Simulation summary

r2SCAN gives CoTi₂Te₄ (C2/m) a net spin moment of 0.43 μ_B/atom.

r2SCAN+rVV10 predicts that Ba6AuN3 (P21/m) has a net spin moment of 0.04 μ_B/atom.

r2SCAN+U+rVV10 predicts that Cs3MnI5 (I4/mcm) has a net spin moment of 0.56 μ_B/atom.

r2SCAN predicts that EuZrAs₂ (R3̄m) has a net spin moment of 0.00 μ_B/atom.

r2SCAN+U predicts that CdNiF4 (Cmmm) has a net spin moment of 0.00 μ_B/atom.

r2SCAN gives La₆Y₅Mg (Immm) a net spin moment of 0.00 μ_B/atom.

r2SCAN+rVV10 predicts that KPuGeS3 (P21/m) has a net spin moment of 0.83 μ_B/atom.

r2SCAN+rVV10 predicts that CrUS4 (P2/m) has a net spin moment of 0.67 μ_B/atom.

r2SCAN gives MnIn₁₂ (Im3̄) a net spin moment of 0.00 μ_B/atom.

r2SCAN+rVV10 gives Fr₂LiGdCl₆ (Fm3̄m) a net spin moment of 0.70 μ_B/atom.

r2SCAN predicts that Sr₃PtGa₃ (C2/m) has a net spin moment of 0.00 μ_B/atom.

r2SCAN predicts that Ru₂FeSi (Fm3̄m) has a net spin moment of 1.02 μ_B/atom.

r2SCAN predicts that TlPb₂IrO₈ (Cmmm) has a net spin moment of 0.00 μ_B/atom.

r2SCAN predicts that Ti₃MnNi₂Ga₃ (P6̄2m) has a net spin moment of 0.08 μ_B/atom.

r2SCAN gives SrMnIrP2 (I-4m2) a net spin moment of 0.00 μ_B/atom.

r2SCAN predicts that Sr₆NiZn (Amm2) has a net spin moment of 0.04 μ_B/atom.